First-principles data

Si4CSn3 (Pm), +2.4% uniaxial strain along [100]
functional: MACE-MPA-0 (machine-learned potential)
E$_{strain}$: 1.977 meV atom⁻¹
uniaxial stress σ (positive in tension): 1.202 GPa